{"formula": "ZnZr2", "sg": "#139", "xc": "r²SCAN", "room-temperature resistivity [micro-ohm cm]": 52.3}
{"formula": "N4ScTi3", "sg": "#65", "xc": "GGA-PBEsol", "room-temperature resistivity [micro-ohm cm]": 17.7}
{"formula": "Mg2RuGe", "sg": "P63/mmc", "xc": "GGA-PBEsol", "room-temperature resistivity [micro-ohm cm]": 31.1}
{"formula": "AlC2Nb2Zr", "sg": "#194", "xc": "r²SCAN", "room-temperature resistivity [micro-ohm cm]": 18.8}
{"formula": "CdCu2Sm2", "sg": "#127", "xc": "GGA-PBEsol", "room-temperature resistivity [micro-ohm cm]": 50.3}
{"formula": "HoInMg", "sg": "#189", "xc": "r²SCAN", "room-temperature resistivity [micro-ohm cm]": 32.9}
{"formula": "GePtSm", "sg": "#62", "xc": "r²SCAN", "room-temperature resistivity [micro-ohm cm]": 50.9}
{"formula": "TiAl2", "sg": "I41/amd", "xc": "r²SCAN", "room-temperature resistivity [micro-ohm cm]": 16.8}
{"formula": "HoPtSi", "sg": "#62", "xc": "GGA-PBEsol", "room-temperature resistivity [micro-ohm cm]": 34.5}
{"formula": "Rb2Rh3Te6", "sg": "#12", "xc": "r²SCAN", "room-temperature resistivity [micro-ohm cm]": 292.7}
{"formula": "Tb2Rh4Ga3", "sg": "Cmce", "xc": "r²SCAN", "room-temperature resistivity [micro-ohm cm]": 52.2}
{"formula": "Ni5SbTe2", "sg": "I4/mmm", "xc": "r²SCAN", "room-temperature resistivity [micro-ohm cm]": 29.0}
{"formula": "Al2TiZn", "sg": "#123", "xc": "r²SCAN", "room-temperature resistivity [micro-ohm cm]": 6.7}
{"formula": "Al2CuSe4", "sg": "#121", "xc": "r²SCAN", "room-temperature resistivity [micro-ohm cm]": 54.9}
{"formula": "Si5Ta6", "sg": "#72", "xc": "r²SCAN", "room-temperature resistivity [micro-ohm cm]": 97.6}
{"formula": "Ba3Ga2Ge2", "sg": "#71", "xc": "r²SCAN", "room-temperature resistivity [micro-ohm cm]": 102.3}
{"formula": "Al4Ge2PtTb2", "sg": "#139", "xc": "GGA-PBEsol", "room-temperature resistivity [micro-ohm cm]": 26.9}
{"formula": "Sc4SiSe3", "sg": "I4/mmm", "xc": "GGA-PBEsol", "room-temperature resistivity [micro-ohm cm]": 22.4}
{"formula": "OsTm3", "sg": "#62", "xc": "GGA-PBEsol", "room-temperature resistivity [micro-ohm cm]": 101.3}
{"formula": "CdTe4Y5", "sg": "#87", "xc": "r²SCAN", "room-temperature resistivity [micro-ohm cm]": 56.8}
{"formula": "Ge2Pd8Si", "sg": "#12", "xc": "r²SCAN", "room-temperature resistivity [micro-ohm cm]": 18.9}
{"formula": "SmZn2", "sg": "#74", "xc": "r²SCAN", "room-temperature resistivity [micro-ohm cm]": 57.0}
{"formula": "NdCd6", "sg": "P4/mmm", "xc": "r²SCAN", "room-temperature resistivity [micro-ohm cm]": 54.2}
{"formula": "Pd", "sg": "Fm-3m", "xc": "GGA-PBEsol", "room-temperature resistivity [micro-ohm cm]": 8.0, "experiment": "resistivity 10.8 μΩ cm (293 K)"}